Computed values

B₃AlPSb₃ (space group R3m) by HSE06 hybrid DFT => energy of formation 0.3 eV per atom
Hf₄C₂SiSn (space group P-6m2) by DFT (PBEsol) => energy of formation -0.9 eV per atom
BaPtSnSi2 (space group I4mm) by r²SCAN+SOC => energy of formation -0.6 eV per atom
La₆BiO₁₂ (space group R-3) by r2SCAN meta-GGA => energy of formation -3.1 eV per atom
WRu3Ge4 (space group R3) by mBEEF => energy of formation -0.2 eV per atom
HfGeS₂ (space group R-3m) by DFT-LDA => energy of formation -1.0 eV per atom
GaB₂P₃ (space group P3m1) by DFT (PBEsol) => energy of formation -0.2 eV per atom
Cu₂PbS₂Se (space group Imm2) by HSE06 hybrid DFT => energy of formation -0.3 eV per atom
MoNi₂ (space group Cmcm) by MACE-MPA-0 (machine-learned potential) => energy of formation -0.1 eV per atom
CdPbGeO₄ (space group Pmc2₁) by SCAN+rVV10 => energy of formation -1.1 eV per atom
KLaSn₂O₆ (space group Imm2) by HSE06 hybrid DFT => energy of formation -2.2 eV per atom
Ti₂Mo₂Rh (space group I4/mmm) by rMS-RPBEl => energy of formation -0.5 eV per atom